DFT results

Q: What does r2SCAN+D3(BJ)-ATM give for the (001) surface plane of GaPd6Ca2 (space group C2/m) (film thickness 11.7 Å)?
A: The vacuum work function is 4.8 eV.